{"compound": "Ta2Co", "space_group": "I4/mcm", "method": "GGA-PBEsol", "average DOS within approximately ±0.2 eV of the Fermi level [states/eV per atom]": 0.831, "direction-averaged ωp [eV]": 3.735, "in-plane Drude plasma frequency [eV]": 3.772, "intraband plasma frequency ωp (E ∥ c) [eV]": 3.659, "direction-averaged ρλ [10⁻¹⁶ Ω m²]": 12.44, "resistivity–mean free path product in the basal plane [10⁻¹⁶ Ω m²]": 12.39}